First-principles data

CdHgPb<sub>6</sub>Se<sub>2</sub>Te<sub>6</sub> (No. 44); DFT (r2SCAN) (remark: doubtful: it includes the strain energy of another functional's geometry); formation energy referenced to the Amm2 phases of Pb<sub>3</sub>HgSeTe<sub>3</sub> and Pb<sub>3</sub>CdSeTe<sub>3</sub> 0.056 meV atom⁻¹